Relaxed structures from a DFT study of the reaction SiHI2* → SiI2* + H* on Ru/Si-terminated CsCl-type RuSi(110) precovered with 14.4 F per nm²

They can include metastable forms and reference structures, such as a clean host or a free molecule. Learned potentials proposed many of the starting structures, and made any amorphous part.

A slab (F14Ru32Si32), relaxed in rev-vdW-DF2 with the first 32 atoms held:
78
Lattice="10.1525 0 0 -3.3842 9.5719 0 0 0 22.5" pbc="T T F"
Ru 0.846 1.196 6
Si 3.384 1.196 6
Ru 5.922 1.196 6
Si 8.46 1.196 6
Si 0 3.59 6
Ru 2.538 3.59 6
Si 5.076 3.59 6
Ru 7.614 3.59 6
Ru -0.846 5.982 6
Si 1.692 5.982 6
Ru 4.23 5.982 6
Si 6.768 5.982 6
Si -1.692 8.375 6
Ru 0.846 8.375 6
Si 3.384 8.375 6
Ru 5.922 8.375 6
Si 0 0 8.072
Ru 2.538 0 8.072
Si 5.076 0 8.072
Ru 7.614 0 8.072
Ru -0.846 2.393 8.072
Si 1.692 2.393 8.072
Ru 4.23 2.393 8.072
Si 6.768 2.393 8.072
Si -1.692 4.786 8.072
Ru 0.846 4.786 8.072
Si 3.384 4.786 8.072
Ru 5.922 4.786 8.072
Ru -2.538 7.179 8.072
Si 0 7.179 8.072
Ru 2.538 7.179 8.072
Si 5.076 7.179 8.072
Ru 0.843 1.183 9.923
Ru 2.601 3.618 9.937
Ru 5.967 1.278 10.014
Ru -0.793 5.977 10.045
Ru 4.2 5.983 10.037
Si 0.061 3.523 10.116
Si 6.751 6.013 10.076
Ru 5.956 8.368 10.065
Ru 0.858 8.488 10.133
Si 8.464 1.228 10.155
Ru 7.681 3.642 10.164
Si 1.675 6.034 10.187
Si 3.417 8.304 10.231
Si -1.645 8.35 10.175
Si 3.39 1.318 10.256
Si 5.144 3.614 10.36
Ru 7.567 0.032 12.004
Ru 2.188 0.279 12.044
Ru -2.449 7.019 11.999
Ru -0.564 2.179 12.065
Ru 1.065 4.568 12.055
Ru 3.826 2.777 12.233
Ru 5.885 5.025 12.177
Si -1.398 4.545 12.262
Ru 2.496 7.18 12.289
Si 6.534 9.287 12.32
Si 1.1 9.042 12.64
F 5.477 0.851 12.728
Si 3.523 5.103 12.927
Si 1.591 2.454 13.099
F -0.786 7.06 13.533
Si 0.712 6.282 13.597
F 6.643 8.489 13.772
F 8.485 4.6 13.892
F 7.147 2.401 13.987
Si 5.962 3.493 14.03
F 0.342 9.295 14.078
Si 3.529 7.812 14.346
F 4.154 9.358 14.259
F 4.682 2.542 14.439
F 3.358 4.841 14.534
F 1.595 2.28 14.698
F 4.814 7.001 14.85
F 0.755 6.01 15.159
F 6.18 4.365 15.339
F 2.604 7.975 15.632
